Computed values

| compound | symmetry | functional | energy separation between the two highest valence bands [eV] |
|---|---|---|---|
| zinc thioaluminate (ZnAl2S4) | Fd-3m | DFT-r2SCAN | 0.00 |
| zinc ultraphosphate (ZnP4O11) | P-1 | DFT-r2SCAN | 0.00 |
| LiCdPSe4 | I-4 | r²SCAN+rVV10 | 0.49 |
| Na3CdIn3Cl8 | R-3m | r²SCAN+rVV10 | 0.00 |
| lithium yttrium orthoborate (Li6Y(BO3)3) | P21/c | DFT-r2SCAN | 0.03 |
| Cs3AuF6 | P4/mnc | DFT-r2SCAN | 0.00 |
| ordered Sr0.5Ca0.5Se | P4/mmm | r²SCAN+rVV10 | 0.00 |
| CsCuSe4 | P212121 | r²SCAN+rVV10 | 0.00 |